DFT results

| crystal | symmetry | case | theory | result |
|---|---|---|---|---|
| MgScNO | P4/mmm, no. 123 | at 3 GPa | r2SCANh | calculated lowest direct band-gap energy E_dir 1.945 eV |
| Y3Sc2In2N7 | I4/mmm, no. 139 | - | HSE06 | calculated lowest direct band-gap energy E_dir 1.323 eV |
| LiIO3 | P63 | - | GLLB-SC | calculated lowest direct band-gap energy E_dir 6.240 eV |
| Li2ZnThTe4 | P2/m, no. 10 | - | HSE06 | calculated lowest direct band-gap energy E_dir 1.300 eV; directionally averaged hole effective mass (harmonic mean) 0.455 m_0 |